Computed values

Task: estimate the PBEsol ΔSCF on r2SCAN+rVV10 geometries result for an O atom (in MoO2; bonded to Mo; one of 2 alike) of the adsorbed product of the step O-H* + O-MoO2Cl* → (O)2MoO2* + HCl (earlier: MoO2Cl2 binds at O-H and loses Cl as HCl) on Si(100)-(2×1), with one OH and one H on each dimer, and every OH on the same side of the row (coverage 0.85 per nm²) (remark: not checked against measurements; the product may have lower forms; less sure, as electrons probably drifted into a level that the hole pulls down).
Answer: O 1s BE shift (reference: O attached to Mo in MoO2Cl2 vapor) -3.28 eV

Q: What does r2SCAN+rVV10 give for polar orthorhombic (Pca21) HfO2 with Ba on 6.25% of the cation sites and Mo on 6.25% of the cation sites (stress-free, one quasi-random Hf28Ba2Mo2O64 cell)?
A: The average Bader charge of Ba is 1.55 e, the average Bader charge of Hf is 2.72 e, the average Bader charge of Mo is 2.83 e and the average Bader charge of O is -1.33 e.

Task: estimate the ωB97X-D3(BJ) result for gaseous Ni(CO)2(py) (name: dicarbonyl(pyridine)nickel).
Answer: zero-point energy EZP 2.923 eV

Task: estimate the transition-state theory on ωB97M-V//r2SCAN+rVV10 result for RuO4 adsorbed on a full inhibitor layer of octylphosphonic acid (bound by OctPO3H2 + OH* → PC8H18O3* + H2O; 0.7 per nm²) on methylated amorphous SiO2 (a model of SiOCH), with 2.8 Si-CH3 and 1.4 OH per nm² (1.45 nm² cell) (remark: not checked against measurements; one patch of a glass that a learned potential made; the slab may have a lower form; with estimated vibrations).
Answer: Arrhenius desorption activation energy of the intact molecule at 250 °C 0.38 eV, log10(k_des/s⁻¹) for molecular desorption at 150 °C 10.9, log10(k_des/s⁻¹) for molecular desorption at 250 °C 11.8 and log10(k_des/s⁻¹) for molecular desorption at 350 °C 12.3

Q: What does r2SCAN on r2SCAN+rVV10 geometries give for a C atom (bonded to 3 H and N; one of 2 alike) of intact adsorbed HNMe2 on adsorbate-free Cu (111) facet (adsorbate coverage of 1.14 per nm²)?
A: The ground-state q_Bader(C) is 0.32 e, the Bader charge of C with the core hole (hole charge included) is -0.80 e and the ΔN_Bader of the adsorbate (core-hole state minus ground state, overestimates charge transfer) is 0.36.

Task: estimate the HSE result for polar orthorhombic (Pca21) HfO2 with Ca on 3.12% of the cation sites and Nb on 6.25% of the cation sites (stress-free, one quasi-random Hf29Nb2CaO64 cell, single domain, axis 1 the long one and 3 along the polarization as counted from fluorite) (remark: not checked against measurements).
Answer: 33 component of the piezoelectric stress tensor e -1.28 C/m2, 31 component of the piezoelectric stress tensor e -2.11 C/m2, 32 component of the piezoelectric stress tensor e -1.49 C/m2, 15 component of the piezoelectric stress tensor e -0.32 C/m2 and 24 component of the piezoelectric stress tensor e 0.61 C/m2

Q: What does ωB97X-D3(BJ) give for the reactant complex of the gas-phase abstraction Cu(iPr-amd) + H → Cu(CH3CH(CH2)NC(CH3)NCH(CH3)CH3) + H2 (doublet; iPr-amd: N,N'-diisopropylacetamidinate)?
A: The molar entropy at 298 K and 1 bar referenced to the isolated reactants is -103.1 J/(mol K), the Cu–H bond length (additional bond between the reactants) is 1.51 Å, the Mayer bond order (MBO) of the additional Cu–H bond linking the reactants is 0.90, the net Hirshfeld charge on the first reactant moiety is 0.23 e and the integrated spin density on the atoms of reactant 1 is 0.90.

Q: What does GGA-PBEsol give for polar orthorhombic Hf0.5Zr0.5O2 (space group Pca2₁) ((001) epitaxial film, biaxial strain of -3%, alloy modelled by one Hf16Zr16O64 SQS, spatially uniform switching via a tetragonal structure) (remark: the same calculation in r2SCAN+rVV10 missed its lab check; real films switch at far lower fields)?
A: The intrinsic coercive field for forward switching, from the steepest slope of the energy path is 15.4 MV/cm and the intrinsic coercive field from the maximum slope of the switching path, backward is 15.4 MV/cm.

Q: What does optB88-vdW//rev-vdW-DF2 give for cyclo-[CH2CH2CH2CHCH] on Si-terminated Mo3Si(110) (remark: the same calculation in rev-vdW-DF2 missed its lab check)?
A: The adsorbate binding energy (negative = attractive) is -0.85 eV and the formation energy w.r.t. CH4(g) + H2(g) is 3.95 eV.

Q: What does ωB97M-V/SMD//B3LYP-D4 with no outer waters give for [RuBr(H2O)5]²⁺(aq) (octahedral, S = 1/2)?
A: The HOMO energy is -9.596 eV, the LUMO level (possibly a diffuse orbital) is -1.729 eV, the solvation free energy (continuum model) is -1002.6 kJ/mol and the electric dipole moment with respect to the center of mass is 17.62 D.

Task: estimate the r2SCAN+rVV10//rev-vdW-DF2 result for W(CH2)(CH3) adsorbed on Si-terminated tetragonal WSi2(112) (remark: the same calculation in rev-vdW-DF2 missed its lab check).
Answer: energy of formation from W(s), CH4(g) and H2(g) 1.32 eV

Task: estimate the HSE result for an O vacancy in a stack of amorphous SiO2 between TaN(001) electrodes with 4.0 more O per nm² (3.9 Å from the electrode's outer plane at interface 2, in the amorphous SiO2, at a site bonded to 2 Si, 8.0×10¹³ per cm²) (remark: one site in one model).
Answer: shortest distance across the vacancy, Si-Si 2.31 Å

Q: What does B2GP-PLYP-D3(BJ)//ωB97X-D3(BJ) give for the gas-phase dissociative electron attachment e⁻ + SiCpF3 → SiF3 + Cp⁻ (remark: not checked against measurements)?
A: The reaction threshold energy from thermochemistry at 0 K is 1.64 eV.

Q: What does r2SCAN on r2SCAN+rVV10 geometries give for a Ti atom (bonded to 4 F, and to 3 O of the surface) of intact adsorbed TiF4 on amorphous Al2O3 with 7.2 OH groups/nm² (adsorbate coverage of 0.90 per nm²) (remark: one small patch, and a learned potential made the glass; the surface is metastable, as it has a lower form; partly dissociated, with a bond stretched by over 18%; a bond of the surface opens)?
A: The ground-state q_Bader(Ti) is 2.42 e.

Q: What does r²SCAN give for a Ga atom (neighbours O at 1.81, 1.82, 1.86 and 1.91 Å; nearest metal Ga at 3.20 Å) in amorphous In-Ga-Zn oxide (In:Ga:Zn = 2:1:2) (defect-free, quenched sample 1) (remark: not checked against measurements; a learned potential made the glass)?
A: The initial-state gallium 1s core-electron binding energy minus its mean value in the film without defects is 0.30 eV.

Task: estimate the r2SCAN on r2SCAN+rVV10 geometries result for an N atom (bonded to 2 C, and to Al and Ru of the surface) of intact adsorbed pyridine on bare RuAl(110) (coverage 1.00 per nm²).
Answer: ground-state q_Bader(N) -1.29 e, Bader charge of N with the core hole (hole charge included) -1.25 e and ΔN_Bader of the adsorbate (core-hole state minus ground state, overestimates charge transfer) 0.87